DFT results

compound, space group, method, calculated band gap [eV]
Sc2InYN4, "Cmmm, orthorhombic", r2SCAN, 1.2
KPt2S3, "R-3m, rhombohedral", HSE06@PBE, 2.1